{"formula": "BeZnGe2Bi4", "sg": "I-4", "xc": "PET-OMat-S (machine-learned potential)", "G_VRH [GPa]": 19.66, "Young's modulus E in the Hill approximation [GPa]": 50.79, "C11 [GPa]": 55.99, "C12 [GPa]": 32.65, "C13 [GPa]": 32.19, "C33 [GPa]": 60.11}
{"formula": "LaY3In4O12", "sg": "Pm, no. 6", "xc": "SevenNet-0 (machine-learned potential)", "G_VRH [GPa]": 50.91, "Young's modulus E in the Hill approximation [GPa]": 136.1, "highest phonon frequency at q = 0 for the cell used in the calculation [cm-1]": 582.7, "mixing energy relative to LaInO3 and YInO3 in the Pnma structure [meV atom⁻¹]": 4.885, "polycrystalline Poisson's ratio ν (Hill average)": 0.337, "longitudinal acoustic velocity (polycrystalline average) [km/s]": 5.678}